Simulation summary

compound & symmetry & theory & result \\
\hline
Mg1 S4 Zn3 & I4̄2m, no. 121 & DFT (r2SCAN) & temperature coefficient of the conduction band edge at room temperature (fixed lattice) -0.29 meV/K; CBM ZPR (fixed lattice) -58 meV; CBM renormalization at room temperature without thermal expansion -115 meV \\
MgMoN2 & P63/mmc & DFT (r2SCAN) & temperature coefficient of the conduction band edge at room temperature (fixed lattice) -0.13 meV/K; CBM ZPR (fixed lattice) -61 meV; CBM renormalization at room temperature without thermal expansion -81 meV \\
Al1 Ba2 O6 Sb1 & Fm3̄m, no. 225 & DFT (r2SCAN) & temperature coefficient of the conduction band edge at room temperature (fixed lattice) -0.12 meV/K; CBM ZPR (fixed lattice) -126 meV; CBM renormalization at room temperature without thermal expansion -138 meV \\
Ag2 Cd1 S2 Se2 Sn1 & C2, no. 5 & DFT (r2SCAN) & slope of the VB edge energy vs. temperature at room temperature in a fixed cell -0.13 meV/K; fixed-lattice zero-point renormalisation of the valence band edge 21 meV; valence band edge shift at room temperature (fixed lattice) -25 meV \\
Bi1 In1 Se3 & R3m, no. 160 & DFT (r2SCAN) & slope of the VB edge energy vs. temperature at room temperature in a fixed cell 0.07 meV/K; fixed-lattice zero-point renormalisation of the valence band edge 17 meV; valence band edge shift at room temperature (fixed lattice) 32 meV \\
ilmenite-type CuVO₃ & R3̄, no. 148 & DFT (r2SCAN) & temperature coefficient of the conduction band edge at room temperature (fixed lattice) -0.18 meV/K; CBM ZPR (fixed lattice) -70 meV; CBM renormalization at room temperature without thermal expansion -99 meV \\
zincblende CdS & - & DFT (r2SCAN) & temperature coefficient of the conduction band edge at room temperature (fixed lattice) -0.21 meV/K; CBM ZPR (fixed lattice) -34 meV; CBM renormalization at room temperature without thermal expansion -82 meV \\
InGeTe3 & P-31m & DFT (r2SCAN) & temperature coefficient of the conduction band edge at room temperature (fixed lattice) -0.03 meV/K; CBM ZPR (fixed lattice) -12 meV; CBM renormalization at room temperature without thermal expansion -17 meV \\
Cd3 Se4 Zn1 & P4̄3m, no. 215 & DFT (r2SCAN) & temperature coefficient of the conduction band edge at room temperature (fixed lattice) -0.12 meV/K; CBM ZPR (fixed lattice) -20 meV; CBM renormalization at room temperature without thermal expansion -49 meV \\
N1 Sb1 Sr2 Zn1 & P2₁/m, no. 11 & DFT (r2SCAN) & temperature coefficient of the conduction band edge at room temperature (fixed lattice) -0.17 meV/K; CBM ZPR (fixed lattice) -45 meV; CBM renormalization at room temperature without thermal expansion -80 meV \\
zincblende BP & F4̄3m, no. 216 & DFT (r2SCAN) & slope of the VB edge energy vs. temperature at room temperature in a fixed cell 0.07 meV/K; fixed-lattice zero-point renormalisation of the valence band edge 61 meV; valence band edge shift at room temperature (fixed lattice) 71 meV \\
In2 S3 & Cc, no. 9 & DFT (r2SCAN) & slope of the VB edge energy vs. temperature at room temperature in a fixed cell 0.49 meV/K; fixed-lattice zero-point renormalisation of the valence band edge 83 meV; valence band edge shift at room temperature (fixed lattice) 190 meV \\
Ga1 In3 P4 & P4̄3m, no. 215 & DFT (r2SCAN) & slope of the VB edge energy vs. temperature at room temperature in a fixed cell 0.13 meV/K; fixed-lattice zero-point renormalisation of the valence band edge 27 meV; valence band edge shift at room temperature (fixed lattice) 52 meV \\
HgP2 & Pna21 & DFT (r2SCAN) & temperature coefficient of the conduction band edge at room temperature (fixed lattice) -0.25 meV/K; CBM ZPR (fixed lattice) -42 meV; CBM renormalization at room temperature without thermal expansion -95 meV \\
ilmenite-type ZnSnO3 & R-3 & DFT (r2SCAN) & slope of the VB edge energy vs. temperature at room temperature in a fixed cell 0.36 meV/K; fixed-lattice zero-point renormalisation of the valence band edge 267 meV; valence band edge shift at room temperature (fixed lattice) 324 meV \\